PBE0-D3(BJ)//ωB97X-D3(BJ) run on the gas-phase abstraction Pt(acac)2 + O → Pt(CH3C(O)CHC(CH2)O)(acac) + OH, acac: acetylacetonate (remark: the same calculation in ωB97M-V missed its lab check on transition metals' reaction enthalpies) finished: enthalpy change from reactants to products at 298 K = -44.6 kJ mol⁻¹
PBE0-D3(BJ)//ωB97X-D3(BJ) run on gas-phase formation of Hf(CH₃)₄ and Al(CH₃)₂F from Hf(CH₃)₃F and Al(CH₃)₃ via ligand exchange (remark: not checked against measurements) finished: enthalpy change from reactants to products at 298 K = 39.8 kJ mol⁻¹
ωB97M-V//ωB97X-D3(BJ) run on the gas-phase ligand exchange SiH2F2 + AlH3 → SiH3F + AlH2F (remark: not checked against measurements) finished: enthalpy change from reactants to products at 298 K = -36.6 kJ mol⁻¹, reaction Gibbs free energy (T = 100 °C, p = 1 bar) = -40.1 kJ mol⁻¹, reaction Gibbs free energy (T = 200 °C, p = 1 bar) = -41.0 kJ mol⁻¹, reaction Gibbs free energy (T = 300 °C, p = 1 bar) = -41.9 kJ mol⁻¹, reaction Gibbs free energy (T = 400 °C, p = 1 bar) = -42.8 kJ mol⁻¹
PBE0-D3(BJ)//ωB97X-D3(BJ) run on gas-phase reaction Mo(N(CH3)2)4 + Si(NH2)4 → Mo(NHSi(NH2)3)(N(CH3)2)3 + HN(CH3)2, second reactant: a molecular model of an amino group; surface modeled: silicon nitride (remark: not checked against measurements; the new group bends back onto the metal, which a surface may not allow; a ground state's spin is unsure) finished: enthalpy change from reactants to products at 298 K = 0.3 kJ mol⁻¹